Calculated properties

gaseous InI, name: indium monoiodide by B2GP-PLYP-D3(BJ)//ωB97X-D3(BJ) (remark: not checked against measurements; the ion may have a lower form) → ionization energy (adiabatic) 8.75 eV
CH3 on the Al/Ni-terminated (110) facet of NiAl after preadsorption of 2.4 Cp rings per nm², 1.64 nm² surface supercell by rev-vdW-DF2 (remark: the search may have missed a lower arrangement of the layer) → q_Bader(ads) -0.66 e, adsorption-induced work function change -0.04 eV, harmonic ν_max of the adsorbate 2970 cm-1
amorphous InGaZnO4, O atom (bonded to 1 In, 1 Ga and 2 Zn; 3.23 Å from the defect) at interstitial H (charge -1; as a hydroxyl; nearest metals Zn at 2.3 Å, In at 2.4 Å, Zn at 2.4 Å, Zn at 2.5 Å and Zn at 2.8 Å) by DFT-r2SCAN (remark: such values missed their lab check; a learned potential made the glass; it may ionize in a larger cell; metals trap two of the electrons, and in HSE06 such forms are almost never as stable as charge +1; includes a lasting rearrangement of the glass) → oxygen-17 quadrupolar coupling C_Q 2.73 MHz, quadrupole asymmetry parameter η 0.62
second transition state in the aqueous oxidation of the Si-Si bond of Si(OH)3-SiH3 (a cluster model of silicon) by peracetic acid with HF, 3 further explicit waters, etchant at 1 mol/L, its parts already together, multistep oxidation; at this point: Si-O forms, Si-Si breaks, O-O breaks and H transfer by ωB97M-V/SMD//B3LYP-D4 → Si-Si Wiberg bond order (bond to the leaving group) 0.72, intrinsic atomic orbital (IAO) charge on the Si center 1.59 e, q_IAO(leaving Si) 0.28 e